Computed values

* MgSc2In (Pmmm), (110) surface, 7.7 Å film: HSE vacuum work function 4.00 eV
* Ag2Pd7, (10-11)-cut slab, about 11 Å thick ({311} on the underlying cubic axes): r²SCAN vacuum work function 4.78 eV
* W7Ni6 (R-3m), (10-11) surface, 8.1 Å film: r²SCAN+rVV10 vacuum work function 4.71 eV
* In3Mg4(0001) surface (P63/m), 5.3 Å film: r²SCAN vacuum work function 3.96 eV